Computed values

- hydroxyl-terminated monoclinic HfO₂ (1̄11) (terminal OH: 2.3 nm⁻², bridging OH: 2.3 nm⁻², H₂O: 2.3 nm⁻²), surface O atom (bonded to H and 2 Hf, and to Ti of the adsorbate; 1.0 Å below the adsorbate-free surface's top heavy atom) beside the adsorbed product of the step O-H* + Ti(OiPr)4 → O-Ti(OiPr)3* + iPrOH, coverage 0.76 per nm²: r2SCAN ΔSCF on r2SCAN+rVV10 geometries (remark: its lab check passed, but had no case like this; the product may have lower forms) core-level O 1s binding energy (from the vacuum level of the adsorbate-free surface, calibrated to one measured line) 536.60 eV, core-level O 1s binding-energy shift (relative to the substrate's own line) 1.86 eV, initial-state part of the O 1s shift (relative to the substrate's own line) 1.01 eV, final-state (screening) part of the O 1s shift (relative to the substrate's own line) 0.85 eV
- the reaction CH2NC* → CHNC* + H* on Al/Ru-terminated RuAl(110): rev-vdW-DF2 (remark: the barrier may be far too high, as the path may not begin at the reactant's lowest pose) C-H distance in the transition state (breaking bond) 1.46 Å, magnitude of the transition state's imaginary frequency (rigid slab) 750 cm-1, net Bader charge on the adsorbate in the transition state -0.76 e, zero-point correction to the forward barrier -0.14 eV
- non-crystalline In-Ga oxide of metal composition In:Ga = 2:1, O atom (bonded to 3 In and 1 Ga at 1.90 to 2.32 Å), defect-free, quenched sample 3: r2SCAN (remark: such values missed their lab check; a learned potential made the glass; the sign means little, as η is near 1) quadrupole coupling C_Q of ¹⁷O -1.91 MHz, field-gradient asymmetry η 0.94
- bare (111)-oriented palladium surface, Cl atom (in ClSi; bonded to Si) of reacted Si2Cl6 (split into Cl3Si (on Pd), 2 × Cl (on Pd) and ClSi (on Pd)), coverage 0.95 per nm²: r2SCAN on r2SCAN+rVV10 geometries (remark: other products may be lower) Bader charge of Cl (ground state) -0.71 e, Bader charge of Cl (with the core hole, counting its charge) -0.05 e, adsorbate's gain of Bader electrons with the core hole (which overstates the charge transfer) 0.98
- non-crystalline Ga-Zn oxide of metal composition Ga:Zn = 1:5, O atom (bonded to 3 Ga; 3.79 Å from the defect) at interstitial H (charge -1; as a hydroxyl; nearest metals Zn at 2.4 Å, Ga at 2.4 Å, Zn at 2.5 Å, Zn at 2.7 Å and Zn at 2.7 Å): r2SCAN (remark: not checked against measurements; a learned potential made the glass; metals trap two of the electrons, and in HSE06 such forms are almost never as stable as charge +1; includes a lasting rearrangement of the glass; without the cell's charged background, about 0.2 eV higher per unit of positive charge; with the core hole its sign may differ) initial-state O 1s binding-energy shift (relative to its element's mean in the defect-free film) 0.76 eV, initial-state O 1s binding-energy shift (relative to the same atom without the defect) -0.10 eV
- (101) face of alpha-cristobalite SiO₂ carrying 4.9 hydroxyls per square nanometre as single silanols, Fe atom (in FeHO; bonded to O, and to 2 O of the surface) of the adsorbed product of the step O-Fe(C5H5)* + H2O → O-Fe(OH)* + CpH (earlier: FeCp2 binds at O-H and loses Cp as CpH), coverage 0.61 per nm²: r2SCAN ΔSCF on r2SCAN+rVV10 geometries (remark: its lab check passed, but had no case like this; its calibration, in a metal, may not carry over; the product may have lower forms; less sure, as electrons probably drifted into a level that the hole pulls down; about the mean of a spin-split line; functionals disagree widely; less sure for a transition metal in a compound) core-level Fe 2p3/2 binding energy (from the vacuum level of the adsorbate-free surface, calibrated to one measured line) 715.76 eV
- regular near-interface Hf-O bond for (100)-oriented orthorhombic Hf₀.₅Zr₀.₅O₂ on amorphous Al₂O₃, 0.0 Å into the amorphous Al2O3 from interface 1, total charge 0, reaction: among the atoms of Hf-O + H2O, a step that breaks Al-O, Al-O, Al-O and O-H and forms Zr-O, Hf-O, Al-O, Al-O, Al-O and O-H: HISS (remark: one path at one site in one model; not checked against measurements) energy of the initial state relative to the neutral site alone and H2O in the gas -0.01 eV, energy of the final state relative to the neutral site alone and H2O in the gas -0.09 eV
- a single Zn adatom on Si(111), with one CH3 on each top Si atom, unreacted with the surface: HSE06+D3(BJ)//r2SCAN+rVV10 (remark: the same calculation in r2SCAN+rVV10 missed its lab check) binding energy against the free atom (positive if bound) 0.19 eV
- Cl on O's site in amorphous In-Zn oxide (In:Zn = 1:1): r2SCAN (remark: a learned potential made the glass; not checked against measurements; a lower hop is often missed; one hop doesn't show how mobile it is) standard deviation over sites of the lowest single-hop barrier (charge +1, Cl moves to another place) 0.46 eV
- Ni₂Si (Pnma), vacancy-mediated Ga diffusion, on Ni's site, paired with a vacancy of Ni, axes b < a < c: PBEsol on r2SCAN geometries (remark: not checked against measurements) solute-vacancy binding energy (positive if they attract) 0.24 eV
- acetic acid adsorbed on InP(100)-(2×2), ending in P dimers with one H each, coverage 0.72 per nm², intact: r2SCAN+rVV10 shortest nonbonded distance from adsorbate H to surface P 2.25 Å, largest change in C-O bond length on adsorption -0.029 Å, largest change in O-H bond length on adsorption 0.026 Å, largest change in C-C bond length on adsorption -0.002 Å
- As-substituted β-Ga₂O₃ (C2/m, As on Ga sites, As/(As+Ga) = 8.33 at.%, 3.2×10²¹ cm⁻³), periodic array of neutral dopants, site beside 6 O, at the undoped r2SCAN lattice, site symmetry m, no spin-orbit coupling: TASK on r2SCAN geometries (remark: not checked against measurements) calculated mean energy of the As s level in the gap (above the valence band edge) 2.00 eV, calculated bottom of the As s level in the gap (above the valence band edge) 1.59 eV, calculated top of the As s level in the gap (above the valence band edge) 2.19 eV, filling of the As s level in the gap 100 %, share on As of the As s level in the gap 30 %
- aqueous [Pb(C6H5O2)(H2O)2]⁺, distorted seesaw, singlet, ligand bound by 1 phenolic O and 1 phenolic OH, protonated at coordinated phenolic O; ligand, in any protonation state: catecholate: B3LYP-D4/C-PCM with no outer waters highest harmonic wavenumber 3824 cm-1
- F-43m AlAs containing 6.8×10²⁰ cm⁻³ of O_As defects (3.12% of As sites), periodic array of neutral dopants, at the undoped r2SCAN lattice, site symmetry 3m, no spin-orbit coupling: HSE06 on r2SCAN geometries (remark: not checked against measurements) shift on doping of the lowest level into which the conduction band edge splits (minority spin) -0.488 eV, spectral weight of the lowest level into which the conduction band edge splits (minority spin) 8 %, shift on doping of the second-lowest level into which the conduction band edge splits (minority spin) 0.024 eV, spectral weight of the second-lowest level into which the conduction band edge splits (minority spin) 65 %, shift on doping of the third-lowest level into which the conduction band edge splits (minority spin) 0.203 eV, spectral weight of the third-lowest level into which the conduction band edge splits (minority spin) 24 %
- amorphous In-Zn oxide (In:Zn = 1:2), O atom (bonded to 1 In and 3 Zn at 1.98 to 2.08 Å), defect-free, quenched sample 4: HSE06 on r2SCAN geometries (remark: such values missed their lab check; a learned potential made the glass) quadrupole coupling C_Q of ¹⁷O 3.68 MHz
- the aqueous cleavage of the Si-O bond of Si(OH)3-OPO(OH)2 (a cluster model of phosphosilicate glass) by H2F3⁻, 3 further explicit waters, etchant at 1 mol/L, associative path: PBE0-D3(BJ)/SMD//B3LYP-D4 (remark: this method missed its lab check) Gibbs energy of the product complex relative to the separated reactants (25 °C) -45.9 kJ/mol
- bare β-Si3N4(0001), surface Si atom (bonded to 3 N, and to O of the adsorbate; 0.3 Å below the adsorbate-free surface's top heavy atom) beside intact adsorbed AlMe2(OiPr), coverage 0.67 per nm²: PBEsol ΔSCF on r2SCAN+rVV10 geometries (remark: its lab check passed, but had no case like this; the surface is metastable, as it has a lower form; at best metastable, as a reacted form is lower) core-level Si 2p3/2 binding energy (from the vacuum level of the adsorbate-free surface, calibrated to one measured line) 107.85 eV, core-level Si 2p3/2 binding-energy shift (relative to the substrate's own line) 1.12 eV
- F on N's site with added H near the interface of Si3N4 on the polar faces of GaN, 1.2 Å into the GaN from interface 1, the Ga face, (0001), of GaN against Si3N4: HISS (remark: one site in one model; its depth differs with its charge; not checked against measurements) binding energy (positive if bound) relative to a free H atom (charge +2 before and after) 1.60 eV, binding energy (positive if bound) relative to a free H atom (Fermi level at the VBM of GaN) 4.39 eV, binding energy (positive if bound) relative to a free H atom (Fermi level at mid-gap of GaN) 2.36 eV
- protonolysis reaction ScBr₃(g) + H₂O₂(g) → Sc(OOH)Br₂(g) + HBr(g): CCSD(T)//ωB97X-D3(BJ) (remark: the same calculation in ωB97M-V missed its lab check on transition metals' reaction enthalpies) reaction enthalpy at 298 K -19.8 kJ/mol
- W (Pm3̄n), Cd impurity: r2SCAN (remark: this method missed its lab check on differences between solutes) equilibrium activation energy of diffusion by vacancies, from its most stable site 6.37 eV
- vacant O site near the boundary between HfO₂ and GaAs(110), 5.4 Å into the amorphous HfO2 from interface 1, the upper (110) face of GaAs against HfO2, at a site bonded to 3 Hf: HSE06 (remark: one site in one model; not converged with the cell's size; a lower structure may be missing; this method missed its lab check) effective correlation energy U (charge +1) -0.07 eV
- ZnEt2 adsorbed on Ge(111), with one H on each top Ge atom, coverage 0.80 per nm², intact: r2SCAN+rVV10 (remark: not checked against measurements) adsorption energy (negative if bound) -0.42 eV
- P substituted at Al sites of the NiAl(110)/graphene bilayer coincidence interface, one solute atom per 1.04 nm², matched at 9:20 surface cells, rotated by 30°, graphene strained by 0.8% and -1.2%: r2SCAN+rVV10 (remark: the same calculation in r2SCAN missed its lab check; an idealized interface, with no sites tried inside the graphene) Rice-Wang change in the work of separation per solute atom (negative if embrittling) (solute on the NiAl fracture surface) 0.03 eV, change in the work of separation per area (solute on the NiAl fracture surface) 0.00 J/m²
- amorphous InGaZnO_x (In/Ga/Zn molar ratio 1/2/1), O atom (of a hydroxyl; neighbours Ga at 1.89 Å (which has 4 O), Ga at 1.97 Å (5 O); H at 0.984 Å; 0.98 Å from the defect) at interstitial H (charge +1; as a hydroxyl; nearest metals Ga at 2.3 Å, Ga at 2.4 Å, In at 2.8 Å, Ga at 2.9 Å and In at 3.0 Å): r2SCAN with a full core hole (remark: such values missed their lab check; a learned potential made the glass; includes a lasting rearrangement of the glass) shift of the onset of the O K-edge absorption (relative to the same atom without the defect) 1.80 eV, shift of the centroid of the O K-edge absorption (relative to the same atom without the defect) 0.82 eV